Calculations on an O atom (bonded to 2 In and 1 Ga at 1.82 to 2.12 Å) in amorphous InGaZnO4 (defect-free, quenched sample 1) with HSE06 on r2SCAN geometries (remark: such values missed their lab check; a learned potential made the glass) yield a quadrupole coupling C_Q of ¹⁷O of 4.19 MHz. With r2SCAN + Boltzmann transport, we obtain for Al-terminated θ-CuAl2(110) with a flat, clean surface (cut with its top layer 1.35 Å above the next (Al) layer, termination variant 1, primitive surface cell) (remark: this method missed its lab check on pure metals) a diffuseness 1 - p of electron scattering (share of drift momentum lost, 0 if specular) of 0.391, an added resistivity times thickness per surface of a thick film (averaged over current directions) of 5.12 μΩ cm nm, an added resistivity times thickness per surface of a thick film (current along [001]) of 4.13 μΩ cm nm, an added resistivity times thickness per surface of a thick film (current along [1-10]) of 6.11 μΩ cm nm, a diffuseness 1 - p of electron scattering (share of drift momentum lost, 0 if specular) (before relaxation) of 0.424 and an added resistivity times thickness per surface of a thick film (if it were fully diffuse) of 13.10 μΩ cm nm. With DFT-r2SCAN, we obtain for a Zn atom (bonded to 4 O; 3.46 Å from the defect) at an O vacancy holding one H (charge -1; as H on metal; the missing O was bonded to 2 Ga and 1 Zn; nearest metals Ga at 1.6 Å, Ga at 1.7 Å, Zn at 2.1 Å, Zn at 2.6 Å and Zn at 3.5 Å) in amorphous ternary oxide containing gallium and zinc in a mole ratio of 1 to 2 (remark: not checked against measurements; a learned potential made the glass; metals trap two of the electrons, and in HSE06 such forms are almost never as stable as charge +1; without the cell's charged background, about 0.2 eV higher per unit of positive charge; with the core hole its sign may differ) an initial-state Zn 1s binding-energy shift (relative to its element's mean in the defect-free film) of 0.27 eV and an initial-state Zn 1s binding-energy shift (relative to the same atom without the defect) of 0.01 eV. Calculations on aqueous [Cu(NH3)3(OH)]⁺ (square planar, doublet) with B3LYP-D4/C-PCM with no outer waters yield a bond length from Cu to ammonia of 2.046 Å and a bond length from Cu to hydroxide of 1.917 Å. With DFT-r2SCAN, we obtain for an In atom (bonded to 5 O at 2.02 to 2.23 Å) in amorphous In-Ga-Zn-O (In:Ga:Zn = 10:1:1) (sample 1, generated by quenching, no defect introduced) (remark: such values missed their lab check, which had only other elements; a learned potential made the glass) a quadrupole coupling C_Q of ¹¹⁵In of 190 MHz and a field-gradient asymmetry η of 0.80. With DFT-HSE06, we obtain for LiAuSn (space group P63/mmc) (r2SCAN structure) a product ρλ of resistivity and mean free path (constant mean free path, along a) of 15.6 ×10⁻¹⁶ Ω m², a product ρλ of resistivity and mean free path (constant mean free path, along c) of 10.5 ×10⁻¹⁶ Ω m² and a product ρλ of resistivity and mean free path (constant mean free path, from the conductivity's mean over directions) of 13.4 ×10⁻¹⁶ Ω m². With PBE0-D3(BJ)//ωB97X-D3(BJ), we obtain for gaseous Co(MeCp)(CO) (name: carbonyl(methylcyclopentadienyl)cobalt) (remark: a ground state's spin is unsure) an adiabatic ionization energy of 7.11 eV. With DFT-PBEsol, we obtain for interstitial O in a stack of amorphous Al2O3 between TiN(001) electrodes (2.0 Å from the electrode's outer plane at interface 2, 8.6×10¹³ per cm²) (remark: one site in one model) a number of Bader electrons that the electrode gains from the defect of -1.17 and a Bader charge of the O atom of -1.45 e. With transition-state theory on rev-vdW-DF2//r2SCAN+rVV10, we obtain for the reaction aniline → NHPh* + H* (by N-H scission) on clean (010) surface of orthorhombic NiSi (Pnma, b < a and b < c) (lateral cell area 1.13 nm², under 10 Pa of gas) (remark: this method missed its lab check on sticking probabilities; assumes that the H is carried off; the slab has a lower form) a log10 of the net rate per site in s⁻¹, ignoring competing reactions (150 °C) of 3.9, a log10 of the net rate per site in s⁻¹, ignoring competing reactions (250 °C) of 4.4, a log10 of the net rate per site in s⁻¹, ignoring competing reactions (350 °C) of 4.3 and a log10 of the net rate per site in s⁻¹, ignoring competing reactions (450 °C) of 4.2. With HSE06-D3(BJ)//r2SCAN+rVV10, we obtain for the etch step (*Ge)3GeH + HF(g) + H2O(g) → (*Ge)3GeF + H2(g) + H2O(g) (HF replacing H, with H2O as the proton's relay) on Ge(111), with one H on each top Ge atom (1.25 nm² cell) (remark: r2SCAN+rVV10 missed its lab check on barriers) an activation barrier (from the adsorbed state) of 1.59 eV, a transition-state energy (relative to the separated reactants) of 0.95 eV and a reverse barrier (from the adsorbed products) of 1.54 eV. Calculations on InP (F-43m) with S on 1.56% of the P sites (3.1×10²⁰ cm⁻³) (periodic array of neutral dopants, at the undoped r2SCAN+rVV10 lattice, site symmetry -43m) with DFT-r2SCAN (remark: not checked against measurements) yield a mean nearest-neighbor distance of S of 2.633 Å, a displacement of S from the lattice site of 0.00 Å and a mean nearest-neighbor distance of the replaced atom in the undoped host of 2.549 Å. With scalar-relativistic r2SCAN, we obtain for a single gas-phase pair of neutral Sr and Xe atoms (lowest electronic state found, classical scattering, repulsive part of the potential, Sr projectile on a stationary Xe target, lab-frame energy) (remark: not checked against measurements) a nuclear stopping cross section (at 167 eV) of 497 eV Å², a nuclear stopping cross section (at 500 eV) of 874 eV Å², a nuclear stopping cross section (at 1667 eV) of 1530 eV Å² and a nuclear stopping cross section (at 5002 eV) of 2420 eV Å². With PBEsol ΔSCF on r2SCAN geometries, we obtain for the complex formed by a substitutional Se impurity and a substitutional Zn impurity in Si (charge 0, atom: Zn with 3 Si at 2.33 Å and 1 Se at 2.63 Å, part of the defect) (remark: such values missed their lab check, which had only other elements; one k-point can split like atoms by about 0.3 eV) a core-level Zn 2p binding-energy shift (relative to Zn on Si's site at charge -2) of 0.92 eV. With DFT-PBEsol, we obtain for monoclinic (P21/c) HfO2 with La on 6.25% of the cation sites and compensating vacancies on 1.56% of the O sites (clamped to the polar phase's (001) plane at -1% biaxial strain, in its own lowest orientation, one quasi-random Hf30La2O63 cell) (remark: not checked against measurements) a mean static permittivity (at fixed strain) of 18.5, a static permittivity normal to the film (at fixed strain, with its long axis along the film's normal and its twofold axis in the film's plane) of 16.0, a mean optical permittivity of 4.98, a lowest principal static permittivity (at fixed strain) of 15.7, a middle principal static permittivity (at fixed strain) of 19.6 and a highest principal static permittivity (at fixed strain) of 20.3. With PBEsol on HSE06 geometries, we obtain for substitutional Mn on the Ga site in GaN (charge 0, spin 2, about C3v symmetry, nucleus: Ga with 4 N at 1.95 to 1.96 Å, 3.17 Å from the atom with the most spin, mean of 3 alike) a quadrupole coupling eQVzz/h of ⁶⁹Ga of 4.09 MHz and a net spin on the atom (in its Voronoi cell) of 0.005 electrons. Calculations on the reaction ethanedithiol → C2H5S2* + H* (by S-H scission, opening one of the surface's Si-O bonds; ethanedithiol = 1,2-ethanedithiol) on methylated amorphous SiO₂ with 2.8 Si-CH₃/nm² and 1.4 OH/nm² (model of SiOCH) (cell footprint 1.45 nm²) with r2SCAN+rVV10 (remark: one patch of a glass that a learned potential made; the slab may have a lower form) yield a H-O distance at the transition state (a bond that the reaction forms) of 1.27 Å, a S-Si distance at the transition state (a bond that the reaction forms) of 2.36 Å, a S-H distance at the transition state (a bond that the reaction breaks) of 1.58 Å, a O-Si distance at the transition state (a bond that the reaction breaks) of 1.82 Å and a lower bound on the transition state's imaginary frequency of 1018 cm-1. With B2GP-PLYP-D3(BJ)//ωB97X-D3(BJ), we obtain for gaseous Ti(OEt)3 (name: triethoxotitanium) (remark: not checked against measurements) a vertical ionization energy of 6.48 eV, an adiabatic ionization energy of 6.24 eV, an adiabatic electron affinity of 0.01 eV and an anion vertical detachment energy of 0.14 eV. Calculations on an O atom (neighbours Zn at 1.93 Å (which has 4 O), Zn at 1.94 Å (4 O), In at 2.08 Å (5 O), In at 2.37 Å (6 O)) in amorphous In-Ga-Zn oxide (In:Ga:Zn = 4:1:1) (defect-free, quenched sample 1, 1 eV broadening, energy scale calibrated to ZnO's measured peak) with r2SCAN with half a core hole (remark: such values missed their lab check; a learned potential made the glass) yield an onset of the O K-edge absorption (where the cross-section reaches 0.25 Mb) of 531.97 eV, a centroid of the O K-edge absorption (over 528 to 548 eV) of 538.69 eV, a peak energy of the O K-edge absorption (1st of 2 peaks) of 534.6 eV and a peak energy of the O K-edge absorption (2nd of 2 peaks) of 537.7 eV. With HSE06-D3(BJ)//r2SCAN+rVV10 with a ωB97M-V cluster correction, we obtain for the reaction N-SiH2(NEt2)* + H → N-SiH(NEt2)* + H2 (hydrogen abstraction by a radical; following N-H* + SiH2(NEt2)2 → N-SiH2(NEt2)* + HNEt2; the grafted Si is bonded to one NH of the surface) on β-phase Si₃N₄(0001) at coverages of 6.0 NH₂ nm⁻² and 6.0 NH nm⁻² (calculated in a cell of 1.50 square nanometers) (remark: not checked against measurements) a reaction energy (from the separated reactants to the separated products) of -0.49 eV, a reaction energy (from the separated reactants to the adsorbed products, before desorption) of -0.56 eV and a desorption energy of the gaseous product of 0.06 eV. With r2SCAN-D4//ωB97X-D3(BJ), we obtain for the gas-phase dissociative electron attachment e⁻ + ZrMe(OMe) → ZrMe + OCH3⁻ (remark: not checked against measurements; a ground state's spin is unsure) a thermochemical threshold energy at 0 K of 3.52 eV. Calculations on near-interface Al_In plus H in an a-HfO₂/a-In₃GaZn₂O₈ stack (at a depth of 3.3 Å in amorphous In₃GaZn₂O₈ from interface 1) with HISS (remark: one site in one model; includes a wider rearrangement of the stack; its depth differs with its charge; not checked against measurements) yield a binding energy (positive if bound) relative to a free H atom (Fermi level at the VBM of amorphous In3GaZn2O8) of 5.07 eV. With ωB97M-V/SMD//B3LYP-D4, we obtain for the aqueous cleavage of the Ti-N bond of Ti(NH2)3-NHTi(NH2)3 (a cluster model of a nitrogen-rich nitride of Ti) by water (neat H₂O, hydrolytic route, 3 added explicit H₂O) (remark: this method missed its lab check; the metal has fewer neighbors than in many solids, so may react far more easily than its film; the metal may hold too few waters; ωB97M-V's barriers on metals are below measured ones; forms with a further bridge, which can be much lower, were left out) a Gibbs energy barrier at 25 °C (largest rise from the reactants or any minimum reached first) of 32.8 kJ/mol and a log10 of the Eyring rate per bond in s⁻¹ (25 °C, in pure water) of 7.0. With optB88-vdW//rev-vdW-DF2, we obtain for HCl* → Cl* + H* on Al/Ir-terminated IrAl(110) (remark: not checked against measurements) a reaction energy (each species adsorbed separately) of -1.32 eV. With DFT-HSE06, we obtain for a Si dangling bond (backed by three O) with added H near the interface of SiO2 on Si(001) (model 3) (at a depth of 3.6 Å in amorphous SiO₂ from interface 2) (remark: one site in one model; a lower structure may be missing; this method missed its lab check) a passivation reaction energy (negative if exothermic) exchanging atoms with H2 molecules (Fermi level at mid-gap of Si) of -1.97 eV.